At the DFT-r2SCAN level, Zr2Ni2AlSb (I-42d) (at 600 K) shows a median free path (heat carriers) of 28 nm, a median speed (heat carriers) of 3.2 km/s and a median lifetime (heat carriers) of 7.9 ps.

According to r2SCAN+rVV10, rhombohedral CrGeSe$_{3}$ (No. 148) (600 K) has a median free path (heat carriers) of 62 nm, a median speed (heat carriers) of 2.6 km/s and a median lifetime (heat carriers) of 19 ps.

At the DFT-r2SCAN level, L12 TaRh3 (Pm-3m) (at 300 K) shows a median free path (heat carriers) of 30 nm, a median speed (heat carriers) of 1.8 km/s and a median lifetime (heat carriers) of 17 ps.

At the DFT-r2SCAN level, KSmP2S6 (P21) (at 600 K) shows a median free path (heat carriers) of 14 nm, a median speed (heat carriers) of 2.1 km/s and a median lifetime (heat carriers) of 6.1 ps.

According to r2SCAN+rVV10, trigonal Ba$_{2}$CaSe$_{3}$ (No. 164) (600 K) has a median free path (heat carriers) of 11 nm, a median speed (heat carriers) of 1.8 km/s and a median lifetime (heat carriers) of 6.0 ps.

At the DFT-r2SCAN level, monoclinic Ni$_{2}$GeSi (No. 11) (300 K) shows a median free path (heat carriers) of 28 nm, a median speed (heat carriers) of 3.2 km/s and a median lifetime (heat carriers) of 7.3 ps.

At the DFT-r2SCAN level, monoclinic Ca$_{3}$Ga$_{2}$P$_{4}$ (No. 15) (600 K) shows a median free path (heat carriers) of 14 nm, a median speed (heat carriers) of 3.2 km/s and a median lifetime (heat carriers) of 3.9 ps.

At the DFT-r2SCAN level, 4H-AlN (No. 186) (600 K) shows a median free path (heat carriers) of 55 nm, a median speed (heat carriers) of 5.9 km/s and a median lifetime (heat carriers) of 9.3 ps.